Calculated properties

With r²SCAN, we obtain for HfPdZn2 (F-43m) a density of states within about 0.2 eV of the Fermi energy of 0.376 states/eV per atom and an average Fermi velocity of 5.192 10⁵ m/s.
With HISS, we obtain for La6As3P (Cm) (+1.5% uniaxial strain along [100], other dimensions held) a density of states within about 0.2 eV of the Fermi energy of 0.435 states/eV per atom, an elastic strain energy of 1.677 meV per atom and a uniaxial stress σ (positive in tension) of 1.034 GPa.